Calculated properties

Compound, Symmetry, Method, Result
YRh2Al5, Immm, DFT-r2SCAN, interband imaginary permittivity ε″ at 0.5 eV 59; interband imaginary permittivity ε″ at 0.75 eV 40; interband imaginary permittivity ε″ at 1 eV 37; interband imaginary permittivity ε″ at 1.25 eV 35; interband imaginary permittivity ε″ at 1.5 eV 20; interband imaginary permittivity ε″ at 2 eV 17
SrGaSbO5, "C2/c, monoclinic", DFT-r2SCAN, electron effective mass along b 0.34 m₀; electron effective mass me* at 11° from the (001) normal 0.35 m₀; effective electron mass at 11° to the a direction 0.37 m₀
Fe3PtAl4, Pmmm, DFT-r2SCAN, density of states at the Fermi level 0.25 per eV per atom
distorted perovskite SrHfS3, -, DFT-r2SCAN, formation enthalpy -2.10 eV atom⁻¹